Computed values

[PBE+D3(BJ)] CuSnO2 (P4mm, no. 99): bulk modulus = 40 GPa
[GGA-PBE] Ni3Ga (Pm-3m, no. 221): bulk modulus = 179 GPa
[PET-OMat-S (machine-learned potential)] Y2AgGa (P4/mmm, no. 123): bulk modulus = 63 GPa
[GGA-PBEsol] rock-salt lithium bromide (Fm-3m, no. 225): bulk modulus = 29 GPa; vs measured: bulk modulus = 24.3 GPa (piston volume)
[PBEsol+D3(BJ)] fcc cadmium: bulk modulus = 74 GPa; vs measured: Cd (P63/mmc): bulk modulus = 47 GPa
[MACE-MPA-0 (machine-learned potential)] Hg4S2SeTe (P3m1, no. 156): bulk modulus = 40 GPa
[r²SCAN] TaNbP2 (P-6m2): bulk modulus = 201 GPa
[SevenNet-0 (machine-learned potential)] SrCaHf2O6 (Amm2, no. 38): bulk modulus = 127 GPa
[MEAM (force field)] MnFeNi2 (Imm2, no. 44): bulk modulus = 167 GPa
[PET-OMAD-S (machine-learned potential)] B2 AuMg: bulk modulus = 86 GPa
[GGA-PBE] Al4As3P (P-43m, no. 215): bulk modulus = 71 GPa
[MACE-MPA-0 (machine-learned potential)] Ruddlesden-Popper strontium orthotitanate: bulk modulus = 120 GPa
[rigid-ion Morse (force field)] Ti2Sn3O10 (Cmmm, no. 65): bulk modulus = 219 GPa
[PET-OMAD-S+D3(BJ) (machine-learned potential)] S (P3121) (remark: doubtful: it relaxed to a cell whose proportions differ from the given one's by over 8%): bulk modulus = 28 GPa; vs measured: S (Fddd): bulk modulus = 7.8 GPa (298 K)
[SevenNet-0 (machine-learned potential)] Lu2GeSiO7 (Pm): bulk modulus = 105 GPa
[GGA-PBEsol] GaAl2As3 (I-4m2, no. 119), constrained to the GaAl2P3 lattice: bulk modulus = 115 GPa
[PET-OMat-S (machine-learned potential)] TiCr4C5 (R-3m, no. 166): bulk modulus = 267 GPa
[EAM (force field)] FePdPt2 (Pmmm, no. 47): bulk modulus = 260 GPa
[MACE-MPA-0 (machine-learned potential)] Sc2GaN3 (Immm, no. 71), constrained to the Sc2InN3 lattice: bulk modulus = 117 GPa
[PET-OMAD-S (machine-learned potential)] YInN2 (P4/mmm, no. 123): bulk modulus = 162 GPa
[PET-OMat-S (machine-learned potential)] ilmenite-type magnesium metagermanate (R-3, no. 148): bulk modulus = 163 GPa; vs measured: bulk modulus = 187 GPa (ilmenite structure, isothermal, pressure derivative assumed 4, static compression)
[SevenNet-l3i5 (machine-learned potential)] rutile nickel fluoride: bulk modulus = 118 GPa; vs measured: bulk modulus = 119 GPa
[DFT-LDA] 2H-zinc selenide: bulk modulus = 71 GPa; vs measured: ZnSe (zincblende, F-43m): bulk modulus = 62 GPa (ultrasonic)
[PET-OMat-S (machine-learned potential)] Ga2AlN3 (P-3m1, no. 164), constrained to the Sc2AlN3 lattice: bulk modulus = 123 GPa